Calculated properties

Calculations on an O atom (bonded to 1 In and 2 Ga; 3.35 Å from the defect) at an O vacancy holding two H (charge +2; as one H on metal and a hydroxyl; the missing O was bonded to 2 Ga and 2 Zn; nearest metals Ga at 1.8 Å, Ga at 1.9 Å, Zn at 2.6 Å, Zn at 3.4 Å and Zn at 3.6 Å) in InGaZnO4 (amorphous, low density, 5.24 g/cm³) with r2SCAN (remark: not checked against measurements; a learned potential made the glass; includes a lasting rearrangement of the glass; without the cell's charged background, about 0.2 eV higher per unit of positive charge; with the core hole its sign may differ) yield an initial-state O 1s binding-energy shift (relative to its element's mean in the defect-free film) of 0.33 eV and an initial-state O 1s binding-energy shift (relative to the same atom without the defect) of 0.05 eV.
With HSE06 ΔSCF on r²SCAN+rVV10 geometries, we obtain for a C atom (in CH5AlN; bonded to 3 H and Al) of the adsorbed product of the step O-AlMe2* + NH3 → O-AlMe(NH2)* + CH4 (earlier: AlMe3 monomer binds at O-H and loses Me as CH4) on α-cristobalite SiO2(101) with 4.9 single silanols per nm² (coverage 0.61 per nm²) (remark: not checked against measurements; the product may have lower forms) a core-level C 1s binding-energy shift (relative to C bonded to 3 H and Al in gaseous AlMe3) of -0.39 eV.